Computed values

[PBEsol] ordered CaAl1.5Ga0.5Te4 (C2) (remark: doubtful: it relaxed to a cell whose proportions differ from the given one's by over 8%): E_form = -0.67 eV atom⁻¹
[PBEsol+D3(BJ)] ordered In0.125Al0.875P0.25As0.75 (Pm) (remark: doubtful: it includes the strain energy of another functional's geometry): E_form = -0.36 eV atom⁻¹
[MS-B86bl] CaZnPH (R-3m) (remark: doubtful: it includes the strain energy of another functional's geometry): E_form = -0.66 eV atom⁻¹
[PBEsol] SrMg2Au2Al2 (R-3m): E_form = -0.46 eV atom⁻¹
[r²SCAN-L] W2Ta3Ni (P4/mmm) (remark: doubtful: it includes the strain energy of another functional's geometry): E_form = 0.10 eV atom⁻¹
[r2SCAN] Ba2Zn2GeSn (P-6m2): E_form = -0.60 eV atom⁻¹
[LDA] Ta2MnRu (P4/mmm) (remark: doubtful: it includes the strain energy of another functional's geometry): E_form = -0.27 eV atom⁻¹
[PET-OMat-S (machine-learned potential)] FePd7 (I4/mmm): E_form = -0.08 eV atom⁻¹
[HSE06+D3(BJ)] C3H3IN2O3 (P21/m) (remark: doubtful: it includes the strain energy of another functional's geometry): E_form = -0.08 eV atom⁻¹
[MACE-MPA-0+D3(BJ) (machine-learned potential)] C4H12Cl6O4Ta2 (P-1): E_form = -1.01 eV atom⁻¹
[PET-OMat-S (machine-learned potential)] Li3AuZn (C2/c): E_form = -0.37 eV atom⁻¹
[LDA] Ag7Al (Fm-3m) (remark: doubtful: it includes the strain energy of another functional's geometry): E_form = -0.03 eV atom⁻¹
[LDA] Ca2VO4 (I4/mmm) (remark: doubtful: it includes the strain energy of another functional's geometry): E_form = -3.20 eV atom⁻¹
[MACE-MPA-0+D3(BJ) (machine-learned potential)] LaZrNO2 (Imma): E_form = -2.91 eV atom⁻¹
[AM05] PbBiAsSe5 (P-1) (remark: doubtful: it includes the strain energy of another functional's geometry): E_form = -0.20 eV atom⁻¹
[MACE-MPA-0 (machine-learned potential)] LuMnAl (Imma): E_form = -0.29 eV atom⁻¹